Calculated properties

crystal & symmetry & case & theory & remark & result & expt. \\
\hline
Ca4Ag3Sn & R-3m, #166 & - & DFT-r2SCAN & - & magnetic moment per atom 0.00 μ_B/atom & - \\
Te2Br2Cl2 & P1, #1 & - & r2SCAN+rVV10 & - & density 4.30 g/cm3; signed distance to the hull of all other phases (positive above) 42 meV/atom; cohesive energy per atom 2.23 eV atom⁻¹ & - \\
zincblende GeSi & - & interstitial Mg atom (Mg_i) & DFT-r2SCAN & - & effective volume of one added magnesium atom 11.1 Å^3; difference in total cell magnetic moment (with minus without one interstitial Mg atom) 0.00 μB & - \\
SmPt4Al6 & P-6m2, #187 & interstitial H atom (H_i) & DFT-r2SCAN & 4f moments left out & H binding energy (one added atom) -0.37 eV; effective volume of one added hydrogen atom 2.9 Å^3; difference in total cell magnetic moment (with minus without one interstitial H atom) 0.00 μB & - \\
Zn4O3S & I-42m, #121 & - & DFT-r2SCAN & - & optical dielectric constant calculated with r2SCAN 4.90 & - \\
La6Ir3Pt & P21/m, #11 & temperature: 900 & PET-OMat, anharmonic (SCPH), on a structure that the potential relaxed and DFT didn't & - & lowest static phonon frequency in the supercell at 900 K (SCPH, machine-learned potential) 11 1/cm; static frequency of the softest cell-doubling mode at 900 K (SCPH, machine-learned potential) 11 1/cm; static ω(Γ) of the lowest optical branch at T = 900 K (SCPH, MLIP) 21 1/cm; degree of anharmonicity at 900 K with zero-point vibrations included (SCPH, ML potential) 0.40; volume at 900 K from SCPH with a machine-learned potential 30.22 A^3/atom; SCPH phonon free energy at 900 K using a machine learning interatomic potential -491.4 meV/atom & - \\
Y5SiTe4 & I4/m, #87 & - & r2SCAN+rVV10 & - & formation enthalpy -1.51 eV atom⁻¹ & - \\
ScInS3 (010) & C2/m, #12 & - & DFT-r2SCAN & - & surface energy σ 0.49 J/m^2 & - \\
GdO(NO3) & Cmme, #67 & - & DFT-HSE06 & - & calculated band-gap energy 4.63 eV & - \\
kusachiite (Bi2CuO4) & - & - & r2SCAN+rVV10 & - & largest local moment 0.62 μB; saturation magnetization 0.00 T; energetic preference for ferromagnetism over the lowest-lying alternative ordering -12 meV per magnetic atom & ordered moment 0.63 μB (for Cu, very low temperature) \\
Sr7MgAl16Si16O64 & P1, #1 & - & DFT-r2SCAN & - & calculated band-gap energy 5.28 eV & - \\
InS & P63/mmc & - & vdW-DF3-opt2 & - & magnetic moment per atom 0.00 μ_B/atom & - \\